When LiTlTiF6 [P312] is calculated with r2SCAN with spin–orbit coupling, the hole-band spin splitting is 0.00 meV and the spin splitting Δ_CB is 20 meV.
When Sc₄RhPd₂ [#65] is calculated with DFT (r2SCAN), the width of the hyperbolic region is 0.00 eV and the mean ε2 over 800–2500 nm (interband only, no Drude term) is 33.
We ran r2SCAN+rVV10 on the 121Sb Mössbauer resonance in Sb₂SeS₂ [#166] and found that its δ_IS (Sb, rel. to InSb) is -7.69 mm/s, its signed quadrupole coupling constant (QCC) of Sb is 0.28 mm/s, its EFG tensor eigenvalue V_zz for Sb is -0.64 ×10²¹ V/m² and its η_Q(Sb) is 0.00.
We ran DFT (r2SCAN) on Sr₂Mg₄Ag₃Zn [#115] and found that its volume is 25 Å3/atom.